Q: What does ωB97M-V//ωB97X-D3(BJ) give for gaseous ZrCl3(hmds) (name: (bis(trimethylsilyl)amido)trichlorozirconium)?
A: The Zr 4d component of the MO hosting the attached electron after geometry relaxation of the anion is 73 %, the Cl 3p component of the MO hosting the attached electron after geometry relaxation of the anion is 9 %, the Zr 5s component of the MO hosting the attached electron after geometry relaxation of the anion is 7 %, the residual weight of the relaxed anion's extra-electron orbital after projecting out the occupied free-atom shells is 6 % and the rms radius of the added electron's orbital at the anion equilibrium geometry is 1.7 Å.